* reaction Ir(CH2CHCH2)(CO)3* + O* → Ir(CH2CHCH2)(CO)2* + CO2* on the Ir(211) surface: harmonic transition-state theory on RPBE//rev-vdW-DF2 (remark: a lower path, on which other bonds change too, may exist; the barrier may be far too high, as the path may not begin at the reactant's lowest pose; only an estimate, as no saddle converged) log10 of the forward reaction rate per site in s⁻¹ at unit coverages and 200 °C -5.8, log10 of the forward reaction rate per site in s⁻¹ at unit coverages and 300 °C -2.6, log10 of the forward reaction rate per site in s⁻¹ at unit coverages and 400 °C -0.3, log10 of the reverse reaction rate per site in s⁻¹ at unit coverages and 300 °C -16.0